MoN2WZr [No. 9] | r2SCAN+SOC (remark: doubtful: it includes the strain energy of another functional's geometry) | formation energy from the elements: -0.72 eV per atom
H6InGaN2F6 [Cm] | SevenNet-l3i5 (machine-learned potential) | volume per atom: 10.6 A^3/atom
HfN2Ti [No. 194], neutral N_i defect, 32-atom supercell, referenced to the pure elements | hybrid DFT (HSE06) (remark: doubtful: it includes the strain energy of another functional's geometry) | defect formation energy: 3.84 eV
CdO5Zn4 [No. 119], Ga_Cd defect, site fraction 1/5 | DFT (LDA) (remark: doubtful: it includes the strain energy of another functional's geometry) | substitutional energy: -1.93 eV
RhRu [No. 164], (0001) face, 17.1 Å thick film | DFT (PBEsol) | surface formation energy: 2.22 J/m^2
La2Mg [No. 63], (100) face, 5.7 Å thick film | v2-sregTM | calculated energy gap: 0.00 eV
Nb3Ni2Si4Ta [No. 8] | BEEF-vdW | average DOS within approximately ±0.4 eV of the Fermi level: 0.349 states/eV per atom | mixing energy relative to Nb2NiSi2 and Ta2NiSi2 in the Immm structure: -1.422 meV atom⁻¹
cubic cadmium peroxide, neutral Li_i defect, cell size N_atoms = 24 | DFT (r2SCAN) | total magnetic moment per cell: 0.999 Bohr magnetons | max. atomic spin moment ms: 0.445 Bohr magnetons
MoReS6Se2W2, 2D sheet | BLYP (remark: doubtful: it includes the strain energy of another functional's geometry) | formation energy from the elements: -0.57 eV per atom
IrOTi3 [No. 140], In_Ir defect, site fraction 1/8 | DFT (PBEsol) | average DOS within approximately ±0.4 eV of the Fermi level: 0.862 states/eV per atom
SbH4I [P4/nmm] | vdW-DF-C09 | shear modulus (VRH average): 9.79 GPa | Hill Young's modulus EH: 25.47 GPa | elastic modulus C11: 37.44 GPa | elastic modulus C12: 4.40 GPa | elastic modulus C13: 20.21 GPa | elastic modulus C33: 32.16 GPa
In3Te [P4/mmm] | HSE03 | calculated energy gap: 0.00 eV
PtAu4Ag [Cmc21], neutral Ag-on-Pt antisite, 36-atom cell, from the pure elements | PET-OMAD-S (machine-learned potential) | defect formation energy: -0.18 eV
Cu2HgS3SiTe [No. 8], Sb_Si defect, site fraction 1/4 | DFT (PBEsol) | calculated occupied-unoccupied gap: 0.000 eV
Li4O5U [No. 87], (110) face, 9.5 Å thick film | DFT (r2SCAN) | valence band maximum below the vacuum level: 5.67 eV
HfZrSnS6 [R3], sheet, 1 layer | HSE06+D3 | electron affinity: 5.67 eV
BTe4Zr4 [No. 12] | hybrid DFT (HSE06) | average DOS within approximately ±0.4 eV of the Fermi level: 0.267 states/eV per atom
FeNbNi2 [No. 139], (100) face, 7.2 Å thick film | HSEsol (remark: doubtful) | workfunction: 4.27 eV
InN3Sc2 [No. 63], (001) face, 6.8 Å thick film | DFT (LDA) | electron affinity: 3.01 eV
NiRu6Ta5 [No. 71], (001) face, 12.8 Å thick film | DFT (r2SCAN) | average distance from each atom to its closest neighbor: 2.602 Å | slab thickness between the outermost nuclei: 11.10 Å | shortest nearest-neighbor distance: 2.518 Å
Al2AsIn3Sb4 [No. 5], neutral V_Sb defect (next to 2 Al and 2 In), cell size N_atoms = 30 | DFT (LDA) | calculated widest band gap in the vicinity of the Fermi level: 0.309 eV | calculated occupied-unoccupied gap: 0.000 eV
CuI2O6 [No. 4], Mn_Cu defect, site fraction 1/4 | DFT (r2SCAN) | a-axis lattice constant: 5.588 Å | b: 5.135 Å | lattice constant c: 9.362 Å | average bond length at the dopant site (4 nearest neighbors): 2.104 Å | relative change in volume per atom: 1.188 %
Hf2ZrS4Se2, neutral Hf vacancy (site 2 of 2) in a sheet, 36-atom cell | N12-SX (remark: doubtful: a hybrid seldom loses a moment, so this one has probably kept a false state from its start) | calculated widest band gap in the vicinity of the Fermi level: 1.234 eV | total magnetic moment per cell: 0.000 Bohr magnetons | max. atomic spin moment ms: 0.239 Bohr magnetons
Ba3MnSb2O6 [P-3m1] | DFT (r2SCAN) | elastic modulus C13: 29.64 GPa | elastic modulus C33: 168.8 GPa | elastic modulus C44: 37.02 GPa | max. atomic spin moment ms: 4.253 Bohr magnetons | polycrystalline Poisson's ratio ν (Hill average): 0.247 | polycrystalline P-wave velocity: 4.650 km s⁻¹
ZnAs2F12 [P-1] | HSE06+D3(BJ) | calculated widest band gap in the vicinity of the Fermi level: 6.287 eV | calculated occupied-unoccupied gap: 6.287 eV
Au2S4SnSr [No. 23], (010) face, 19.0 Å thick film | DFT (r2SCAN) | average distance from each atom to its closest neighbor: 2.422 Å | slab thickness between the outermost nuclei: 18.38 Å | shortest nearest-neighbor distance: 2.317 Å
copper cobalt tin sulfide [No. 121], Mn_Cu defect, site fraction 1/8 | DFT (r2SCAN) (remark: doubtful: the moment doesn't fit the electron count, so bands are partly filled on this k-mesh) | total magnetic moment per cell: 4.879 Bohr magnetons | max. atomic spin moment ms: 4.279 Bohr magnetons
Ca3Sn [P63/m], (0001) surface, 11.0 Å film | r2SCAN+D3(BJ) | workfunction: 3.07 eV
Hf3S2SeTe3 [No. 157], neutral V_Te defect, cell size N_atoms = 27 | r2SCAN+D3(BJ) | mean outward relaxation of the nearest neighbours around the defect: 0.285 Å | greatest distance moved by any host atom: 0.295 Å
AlNbRu2 [No. 225] | rVV10 | average DOS within approximately ±0.4 eV of the Fermi level: 0.124 states/eV per atom
AlCaGaZn2, (100)-cut slab, ~10 Å thick ({100} of the parent tetragonal lattice), outermost Al replaced by Sn | HSEsol | calculated energy gap: 0.00 eV
SrAgBi [P63mc], (11-20) surface, 4.9 Å film | DFT (r2SCAN) (remark: doubtful: it includes the strain energy of another functional's geometry) | surface formation energy: 0.70 J/m^2